{"formula": "hydroxylated (101) face of α-cristobalite SiO2 with 4.9 OH nm⁻² present as single silanols", "case": "band of the antisymmetric C-H stretch of CH3 bonded to Si (4 modes per cell) at the reacting site after the step O-H* + SiMe3(NEt2) → O-SiMe2(NEt2)* + CH4, A_cell = 1.6 nm²", "xc": "DFT (PBEsol)", "remark": "not checked against measurements; the product may have lower forms; rough, from few k-points", "absolute IR intensity A per cell (E ∥ surface, both directions summed) [km/mol]": 8.5}
{"formula": "Si(100)-(2×1), with one H on each dimer atom", "case": "band of the twist of CH2 bonded to two C (mixed with the twist of CH2 bonded to C and Si; one mode per cell) at the reacting site after the step Si-H* + Si(nPr)Cl3 → Si-Si(nPr)Cl2* + HCl, 1.2 nm² cell", "xc": "rev-vdW-DF2", "remark": "not checked against measurements; the product may have lower forms", "per-cell infrared absorption intensity for light polarized normal to the surface [km/mol]": 0.3}